Computed values

Sr₃Ni₄Zn₄ (space group I4̄3m) was studied in a calculation of the electrons' pair interaction (RPA screening on LDA's bands), where its screened Coulomb repulsion μ equals 0.49. Rb₂Mg₃H₈ (space group C2/m) was studied in r2SCAN meta-GGA, where its bulk modulus equals 27 GPa.